First-principles data

* BaPbTiSe4 (P2_1/m): r2SCAN calculated band gap 2.07 eV
* NbCo4Pt (F-43m): TM volume 12.2 Å³ per atom
* Cu2HgSnTe4 (I-42m), -1.2% uniaxial strain along [001]: PET-OMat-S (machine-learned potential) energy relative to the unstrained cell 0.385 meV/atom, uniaxial stress, positive in tension -0.317 GPa
* Mo3VS2Se6 (Pm), under biaxial strain of +1.2% in the (001) plane: rev-vdW-DF2 volume 19.9 Å³ per atom
* CoNiHf3Si4 (Cm): PET-OMat-S (machine-learned potential) bulk modulus 164 GPa
* Ti2Fe2Ir2SnAl (P-4m2): HISS magnetic moment 0.12 μB per atom
* Ni7Mg (Fm-3m): MS-B86bl density of states within about 0.2 eV of the Fermi level 0.942 states/eV per atom, spin polarisation near the Fermi level -62.46 %, largest spin moment on one atom 0.702 μB
* K2CaTiSe4 (P-1), P-1 order: r2SCAN (remark: doubtful) electron effective mass 3.44 electron masses
* Mn3Co4Al (Cmcm): r2SCAN density of states within about 0.4 eV of the Fermi level 0.688 states/eV per atom, spin polarisation near the Fermi level 44.26 %, largest spin moment on one atom 3.070 μB, energy relative to the I4/mmm order -5.576 meV/atom
* HgGa4As4S (R3m), under biaxial strain of +1.2% in the (10-10) plane: PBEsol energy relative to the unstrained cell 2.621 meV/atom, mean in-plane stress, positive in tension 1.580 GPa
* LaCuGa (P63/mmc): HSE06 (remark: doubtful: it includes the strain energy of another functional's geometry) formation energy -0.46 eV per atom
* Ti2Cu3Ag3 (Pmm2), under biaxial strain of +2.4% in the (001) plane: r2SCAN lattice constant a 4.587 Å, lattice constant b 5.840 Å, lattice constant c 4.566 Å, density 8.282 g/cm³, mean distance to the nearest neighbour 2.662 Å, shortest distance from Ti to its first shell of neighbours 2.672 Å
* K2PdH6 (Fm-3m): SOGGA Poisson's ratio (Hill average) 0.270, longitudinal speed of sound in a polycrystal 3.487 km/s, transverse speed of sound in a polycrystal 1.957 km/s, elastic Debye temperature 265.7 K
* ordered Mg0.25Hg0.5Zn0.25Se (Ama2): r2SCANh calculated band gap 1.27 eV
* Cr3Pd (Pm-3n): rSCAN (remark: doubtful: it includes the strain energy of another functional's geometry) formation energy 0.47 eV per atom
* Ag6InSb (I4/mmm): r2SCAN volume 19.3 Å³ per atom